First-principles data

| crystal | symmetry | method | result |
|---|---|---|---|
| Ba2Mo5O6N3 | P-4m2 | r²SCAN | maximum local magnetic moment 0.77 μB; volume magnetization μ0M 0.00 T; abs((N_↑ − N_↓)/(N_↑ + N_↓)) at EF 0.0 %; magnetic energy difference ΔE = E_other − EFM (lowest-energy other order) -23 meV per magnetic atom |
| CsCuHfSe3 | Cmcm | r²SCAN+rVV10 | V/N 26.0 Å^3/atom |
| CsGdCl4 | P-1, triclinic | r²SCAN | formation energy -2.54 eV per atom |
| Be2CoO3 | Cc | r²SCAN | calculated direct band gap 2.10 eV |